Calculated properties

Within DFT-PBEsol, a single Mo adatom on Co(1 ML, pseudomorphic)/Rh(111) (remark: the same calculation in r2SCAN+rVV10 missed its lab check on metal adatoms; the adatom is metastable, as it's lower once it enters or rearranges the surface; it's partly embedded in the top layer; the added element's arrangement is assumed) is found to have an E<sub>ads</sub> (vs. isolated atom, negative = bound) of -6.153 eV.

a single Hf adatom on graphene was studied in r2SCAN+rVV10 (remark: this method missed its lab check on metal adatoms; functionals disagree on its spin), where its E<sub>ads</sub> (vs. isolated atom, negative = bound) equals -1.602 eV.

a single Cu adatom on W(110) with Ge in a quarter of its top layer was studied in RPBE (remark: the same calculation in r2SCAN+rVV10 missed its lab check on metal adatoms; the added element's arrangement is assumed), where its E<sub>ads</sub> (vs. isolated atom, negative = bound) equals -2.832 eV.

Within DFT-PBEsol, a single Cl adatom on Ag(111) (remark: not checked against measurements) is found to have an E<sub>ads</sub> (vs. isolated atom, negative = bound) of -3.235 eV.

Within rev-vdW-DF2, a single Ru adatom on Mo(110), with half a layer of O in threefold hollows (2×1) (remark: the same calculation in r2SCAN+rVV10 missed its lab check on metal adatoms; the adatom is metastable, as it's lower once it enters or rearranges the surface) is found to have an E<sub>ads</sub> (vs. isolated atom, negative = bound) of -5.262 eV.

a single W adatom on Pd(1 ML, pseudomorphic)/Ru(0001) was studied in RPBE (remark: the same calculation in r2SCAN+rVV10 missed its lab check on metal adatoms; functionals disagree on its spin; the added element's arrangement is assumed), where its E<sub>ads</sub> (vs. isolated atom, negative = bound) equals -3.348 eV.

Within r2SCAN+rVV10, an isolated Mo adatom on Cu(110) under 1.5% biaxial tensile strain (remark: this method missed its lab check on metal adatoms; the adatom is metastable, as it's lower once it enters or rearranges the surface) is found to have an E<sub>ads</sub> (vs. isolated atom, negative = bound) of -3.094 eV.

Within r2SCAN+rVV10, a single Ir adatom on clean InAs(110) (remark: this method missed its lab check on metal adatoms; the adatom is metastable, as it's lower once it enters or rearranges the surface; it lies within the top layers, so is no ordinary adatom) is found to have an E<sub>ads</sub> (vs. isolated atom, negative = bound) of -4.914 eV.